V6Ni7Si16 in No. 225 by GGA-PBE => maximum local spin moment 0.000 μ_B
Ba2SnPbO6 in No. 225 by MACE-MPA-0+D3(BJ) (machine-learned potential) => bulk modulus K 129 GPa
HfZr2SiO8 in No. 121, on the lattice of HfZr2TiO8 by optB88-vdW => hole effective mass (harmonic mean over directions) 2.056 m₀
GdLaAg4Sn4 in No. 99 by SevenNet-0 (machine-learned potential) => volume per atom 25 Å³/atom
disodium peroxide (NaO) in No. 131 by HSE => calculated bandgap 0.0 eV
HfSnS3Se in Cm, +2% biaxial strain in the (001) plane by rev-vdW-DF2 => volume per atom 24 Å³/atom
disilicon dinitride oxide (Si2N2O) in No. 36 by DFT-LDA (remark: without LO-TO splitting) => highest phonon wavenumber at q = 0 (without LO–TO splitting) 1051 cm⁻¹
Ta4Si3Ge in Pmmm by rev-vdW-DF2 => formation enthalpy -0.2 eV/atom
CdZnSeTe in P3m1 by GGA-PBE (remark: doubtful: the gap is so narrow that the bands may be crossed or inverted) => calculated smallest direct gap 0.050 eV
Pb3HfSn2O9 in No. 123, at 10 GPa by PET-OMat-S (machine-learned potential) => volume per atom 13 Å³/atom
Bi2Te2S, isolated sheet by PBE+D4 => calculated bandgap 1.0 eV
SiGe in No. 194 by GGA-PBEsol => G_VRH 56.37 GPa, Hill-averaged Young's modulus 137.4 GPa, c11 165.0 GPa, c12 47.47 GPa, c13 32.30 GPa
HoNiAl9 in No. 194 by GGA-PBE => unit-cell edge length a 7.493 Å, c lattice constant 7.912 Å
Cu3TeS3Cl in No. 160, -0.8% biaxial strain in the (10-10) plane by LAK => calculated smallest direct gap 1.111 eV
CeLaCo2Si2 in No. 99 by DFT-LDA => maximum local spin moment 0.000 μ_B
Mg2STe in P-6m2, on the lattice of Fe2STe by GGA-PBE => calculated bandgap 1.0 eV
O3-NaScO2 in R-3m, +4.5% biaxial strain in the (0001) plane by rev-vdW-DF2 => calculated bandgap 4.0 eV
greenockite (cadmium monosulfide), -2.4% biaxial strain in the (0001) plane, other dimensions held by GGA-PBE => calculated smallest direct gap 1.169 eV; vs measured: unstrained CdS (P63mc): band gap = 2.53 eV (298 K)
Ta2VC3 in No. 12, Immm order by DFT-LDA => density of states within about 0.4 eV of the Fermi energy 0.455 states/eV per atom
Pd2TeSeS2 in No. 4 by GGA-PBE => density of states within about 0.4 eV of the Fermi energy 0.187 states/eV per atom
B2 ruthenium monoaluminide, +1.6% uniaxial strain along [001] by revPBE => density of states within about 0.2 eV of the Fermi energy 0.840 states/eV per atom, average Fermi velocity 5.273 10⁵ m/s, elastic strain energy 2.331 meV atom⁻¹, σ_uniaxial (tensile > 0) 3.313 GPa
Lu2ScAlO6 in No. 123 by GGA-PBEsol => volume per atom 11 Å³/atom
PdTa2S4Se2, sheet by GGA-PBE => unit-cell edge length a 3.310 Å, b-axis lattice constant 18.68 Å, mean NN distance 2.450 Å, thickness between the outermost atoms 3.645 Å
hafnium zirconate (HfZrO4) in No. 7, +1% biaxial strain in the (010) plane by GGA-PBEsol (remark: without LO-TO splitting) => highest phonon wavenumber at q = 0 (without LO–TO splitting) 745 cm⁻¹
strontium nickel tungstate (Sr2NiWO6) in No. 124 by SCAN (remark: not the ground state; doubtful: the average over energy may be far from the value at the Fermi level itself, and can even change the other way) => density of states within about 0.4 eV of the Fermi energy 0.115 states/eV per atom
silver bismuth sulphide (AgBiS2) in No. 166 by WC => calculated smallest direct gap 1.060 eV
HfSiC2 in P3m1 by PET-OMat-S (machine-learned potential) => c44 15.34 GPa
Ga5N4Sb in No. 119 by GGA-PBEsol => density of states within about 0.2 eV of the Fermi energy 0.248 states/eV per atom
ZrTa5C6 in No. 12 by r²SCAN => density of states within about 0.4 eV of the Fermi energy 0.291 states/eV per atom
CSi11 in No. 156 by MACE-MPA-0 (machine-learned potential) => c44 41.56 GPa
CdI2-type magnesium diiodide in No. 164, +2.4% biaxial strain in the (0001) plane, other dimensions held by vdW-DF2 => CBM effective mass 0.26 m₀
tungsten monocarbide (WC) in No. 63, on the lattice of WB by optB86b-vdW => density of states within about 0.2 eV of the Fermi energy 0.443 states/eV per atom, average Fermi velocity 6.221 10⁵ m/s